Calculations on Ce-substituted HfO2 with the tetragonal P42/nmc structure and an Ce cation fraction of 6.25% (epitaxially strained to the (111) plane of the polar phase at -2% biaxial strain, in its own lowest-energy orientation, single Hf30Ce2O64 SQS) with HSE06 on r2SCAN+rVV10 geometries (remark: the same calculation in r2SCAN+rVV10 missed its lab check; the tetragonal cell is distorted, and is tetragonal only on average) yield an energy relative to the polar o-phase (Pca2_1) film of 2.3 meV per formula unit.
With r2SCAN-D4//ωB97X-D3(BJ), we obtain for the electron-induced fragmentation of a free Co(SiCl3) molecule into a singly charged cobalt cation, neutral SiCl3 and 2 outgoing electrons (remark: not checked against measurements) a thermochemical threshold at 0 K of 10.55 eV.
With HSE06-D3(BJ)//r2SCAN+rVV10, we obtain for the reaction O-H* + Ru(cymene)(chd) → O-Ru(chd)(cymene·H)* (Ru(cymene)(chd) = (1,3-cyclohexadiene)(p-cymene)ruthenium) on amorphous TiO2 with 4.1 OH/nm² (simulation cell cross-section 1.46 nm²) (remark: not checked against measurements; one patch of a glass that a learned potential made) a reaction energy with the products still adsorbed, referenced to the separated reactants of -0.97 eV.
With transition-state theory on rev-vdW-DF2//r2SCAN+rVV10, we obtain for tricarbonyl(cycloheptatriene)molybdenum adsorbed on a full inhibitor layer of butylphosphonic acid (bound by BuPO3H2 → PC4H10O3* + ½ H2; 5.6 per nm²), less one molecule per cell, on clean TiN (100) facet (1.78 nm² supercell, gas pressure 10 Pa) (remark: not checked against measurements; its electronic state is in doubt; with estimated vibrations) a lg θeq for molecular adsorption at 250 °C, with no reactions considered of -10.3.
Calculations on gaseous NFCl2 (name: dichlorofluoroamine) with ωB97M-V//ωB97X-D3(BJ) yield a Cl 3p contribution to the orbital from which the electron is removed in vertical ionisation of 49 %, a N 2p contribution to the orbital from which the electron is removed in vertical ionisation of 32 %, a N 2s contribution to the orbital from which the electron is removed in vertical ionisation of 9 %, a F 2p contribution to the orbital from which the electron is removed in vertical ionisation of 9 % and a r.m.s. radius of the orbital that loses an electron on vertical ionisation of 1.6 Å.
With LAK on r2SCAN geometries, we obtain for an O atom (bonded to 1 In, 1 Ga and 1 Zn; 3.24 Å from the defect) at an O vacancy (charge +2; the missing O was bonded to 4 In; nearest metals In at 2.4 Å, In at 2.6 Å, In at 2.6 Å, In at 2.7 Å and Ga at 3.8 Å) in amorphous In-Ga-Zn-O (In:Ga:Zn = 3:2:1) (remark: such values missed their lab check; a learned potential made the glass) a ¹⁷O quadrupolar coupling constant C_Q of 3.56 MHz.
Calculations on the gas-phase reaction Si(OMe)3(OCH2CF3) → Si(OMe)3 + OCH2CF3 with a collision-limit estimate on ωB97M(2)//PBE0-D3(BJ) (remark: not checked against measurements) yield a log₁₀ of the upper-bound high-pressure-limit rate coefficient in s⁻¹ at 200 °C of -38.3, a log₁₀ of the upper-bound high-pressure-limit rate coefficient in s⁻¹ at 300 °C of -28.0 and a log₁₀ of the upper-bound high-pressure-limit rate coefficient in s⁻¹ at 400 °C of -20.8.
Calculations on an isolated system of two neutral strontium atoms (best candidate found for the electronic ground state) with scalar-relativistic r2SCAN yield a HOMO energy at 1.3 Å of -3.19 eV, a HOMO energy at 1.4 Å of -2.48 eV, a HOMO energy at 1.5 Å of -2.58 eV, a HOMO energy at 1.6 Å of -2.46 eV, a HOMO energy at 1.8 Å of -2.36 eV and a HOMO energy at 2 Å of -2.09 eV.
Calculations on an isolated neutral Na–I atom pair (spin treatment: unrestricted, state: lowest found) with scalar-relativistic r2SCAN yield a twice the total spin projection (2S_z) at 0.2 Å of 0.00, a twice the total spin projection (2S_z) at 0.25 Å of 2, a twice the total spin projection (2S_z) at 0.3 Å of 2, a twice the total spin projection (2S_z) at 0.35 Å of 2, a twice the total spin projection (2S_z) at 0.4 Å of 2 and a twice the total spin projection (2S_z) at 0.45 Å of 2.
With rev-vdW-DF2//r2SCAN+rVV10, we obtain for HfCl4 adsorbed on a full inhibitor layer of methanesulfonic acid (bound by MeSO3H + NH2* → CH3SO3* + NH3; 3.4 per nm²), less one molecule per cell, on amorphous Si3N4 film surface with NH2 and NH site densities of 4.3 and 4.3 nm⁻², respectively (simulation cell cross-section 1.16 nm²) (remark: not checked against measurements; a better pose may have been missed; one patch of a glass that a learned potential made; the slab has a lower form) a molecular ΔE_ads (negative for binding) of -1.01 eV.
Calculations on the band of the bend of SiH bonded to four Si (2 modes per cell) at the reacting site after the step SnH4(g) → SnH3* + H* (at an adatom and the nearest rest atom (bare Si and bare Si)) on clean Si(111)-2×2 with adatoms (supercell cross-section 1.5 nm²) with DFT-PBEsol (remark: not checked against measurements; the product may have lower forms) yield a surface-normal component of the infrared intensity per cell of 0.0 km/mol.
Calculations on the aqueous cleavage of the Si-N bond of SiH(NH2)2-NHSiH3 (a cluster model of hydrogen-rich nitride or polysilazane) by OH⁻ (3 further explicit waters, etchant at 1 mol/L, associative path) with B3LYP-D4/C-PCM (remark: this method missed its lab check; ωB97M-V's Si-N barriers are far below those from measured etch rates) yield a Gibbs free energy rise ΔG (25 °C, between the two barrier-defining points of ωB97M-V) of 70.4 kJ mol⁻¹.